reaction Si2H6* + Cl* → SiH3SiH2* + HCl* on Si-terminated PtSi(011) (axes b < a < c) precovered with 6.3 Cl per nm², simulation cell of 1.58 nm² in the surface plane by rev-vdW-DF2 (remark: the barrier may be too high, as the path starts above the reactants' lowest state; the surface itself rearranges; the layer rearranges into a higher form than its reference, and a lower one may exist) → Si–H distance in the transition state, breaking bond 1.83 Å, H-Cl bond length in the transition state (forming bond) 1.76 Å, magnitude of the TS imaginary frequency with the slab atoms held fixed 779 cm-1, q_Bader(ads) at the TS -0.18 e, ZPVE correction to the forward barrier height -0.10 eV
hafnium dioxide (Pca21, No. 29), lutetium dopant on a hafnium site (Lu_Hf), charge +1, spin 1, about C1 symmetry, nucleus: O with 3 Hf at 2.05 to 2.29 Å, 2.36 Å from the atom with the most spin by hybrid DFT (HSE06) (remark: a lower, rearranged state exists; the electron may be partly the host's own) → ¹⁷O A-tensor eigenvalue of smallest magnitude 3.74 MHz, ¹⁷O HFC principal value Aii (second largest in magnitude) 4.71 MHz, ¹⁷O principal hyperfine coupling constant (largest in magnitude) -67.2 MHz, core correction A1c to the ¹⁷O Fermi-contact hyperfine coupling 20.5 MHz
amorphous Ga-Zn-O with Ga:Zn = 1:5, Zn atom (bonded to 4 O; 3.76 Å from the defect) at an O vacancy holding one H (charge +1; as H on metal; the missing O was bonded to 4 Zn; nearest metals Zn at 1.6 Å, Zn at 2.0 Å, Zn at 2.1 Å, Zn at 2.9 Å and Zn at 3.5 Å) by DFT (r2SCAN) (remark: not checked against measurements; a learned potential made the glass; without the cell's charged background, about 0.2 eV higher per unit of positive charge; with the core hole its sign may differ) → initial-state Zn 1s core-level shift (CLS) from the mean Zn binding energy in the defect-free film -0.16 eV, defect-induced initial-state shift in the Zn 1s binding energy of the same atom -0.09 eV
Ge(111), each top Ge atom capped by one H, after adsorption of 3.2 HCl nm⁻², removal of one surface atom as GeH2Cl(g), lateral cell area of 1.25 nm² by r2SCAN+rVV10 (remark: not checked against measurements; a rebuilt layer, which a real surface needn't reach; an upper bound) → E_removal (easiest site found, any ligands from the surface) 3.06 eV
the reaction Rh(CH2CHCH2)(CO)2* → Rh(CO)2* + CH2CHCH2* on Al/Rh-terminated RhAl(110) precovered with 2.0 CH2CHCH2 per nm², 1.01 nm² cell by rev-vdW-DF2 (remark: the saddle has no imaginary mode on a rigid slab; the saddle is mainly another motion than the bond's breaking) → Rh–C distance in the transition state, breaking bond 3.40 Å, q_Bader(ads) at the TS -1.61 e, ZPVE correction to the forward barrier height -0.05 eV
c-elemental silicon, sulfur–selenium defect pair (S_Si–Se_Si), spin-polarized, total moment 0 μB at charge state +2 and 1 μB at charge state +1 by hybrid DFT (HSE06) → mass-weighted displacement ΔQ between charge states +2 and +1 0.55 amu^½ Å, maximum ionic displacement between the +2 and +1 charge states 0.03 Å
3-atom Sb nanocluster on the (0001) face of 4H-SiC, with one hydrogen atom bound to each outermost silicon atom, most favorable adsorption geometry found, cluster unreacted with the surface by r2SCAN+rVV10 (remark: this method missed its lab check; rests on an intact structure that is metastable against reacting with the surface) → binding energy per atom relative to isolated adatoms (positive = bound) 1.72 eV, reaction energy for cluster(N) → cluster(N−1) + isolated adatom, all adsorbed 2.39 eV
bixbyite yttrium(III) oxide, hafnium–silicon defect pair (Hf_Y–Si_Y), charge state 0, C1 symmetry by RPBE at r2SCAN's lattice → average distance between the defect Si atom and 3 neighboring O atoms 1.716 Å
rock-salt MgO with 8 Zn for Mg in 16 formula units, one quasi-random cell, stress-free by HSE06 on r2SCAN+rVV10 geometries (remark: not checked against measurements) → energy with respect to 0.5 rock-salt MgO + 0.5 wurtzite ZnO 127.8 meV per formula unit
bare cubic TaN(100), recoil ejection of N from the surface, one run with a 10.02 eV kick on the outermost N, 5-fold N-Ta bonded to the surface, 25° from the outward normal at a random open azimuth, 0.77 nm² surface cell at 0 K by r2SCAN molecular dynamics → net upward shift of the nitrogen atom 73.92 fs into the trajectory 3.50 Å
α-cristobalite SiO2(101) with 4.9 single silanols per nm², reaction O-AlMe2* + H2O2 → O-AlMe(OOH)* + CH4 (co-reactant's ligand exchange; following O-H* + AlMe3 → O-AlMe2* + CH4; the grafted Al is bonded to one O and one OH of the surface), 1.63 nm² cell by transition-state theory on HSE06-D3(BJ)//r2SCAN+rVV10 (remark: r2SCAN+rVV10 missed its lab check on barriers) → log10 surface reaction rate constant (s⁻¹, from the adsorbed state, 300 °C) 6.1, log10 surface reaction rate constant (s⁻¹, from the adsorbed state, 400 °C) 7.0
elementary step CH2CHC* + * → CHCHC* + H* on Rh(100) by rev-vdW-DF2 (remark: this method missed its lab check) → activation barrier relative to the adsorbed reactant 0.73 eV